[DFT-HSE06] interstitial H in amorphous In-Si-Zn oxide (In:Si:Zn = 3:1:2), Fermi level at the conduction band minimum, against ½H2 (remark: a learned potential made the glass; the activation energy is too high, to judge by measurements on In-Ga-Zn oxides): σ(E_f,min + Em,LR) over samples, q = +1 = 0.08 eV
[DD-PBE0] hydrogen interstitial defect in a-In-Ga-O, In/Ga = 1/1, Fermi level at the conduction band minimum, against ½H2 (remark: a learned potential made the glass; the activation energy is too high, to judge by measurements): σ(E_f,min + Em,LR) over samples, q = +1 = 0.13 eV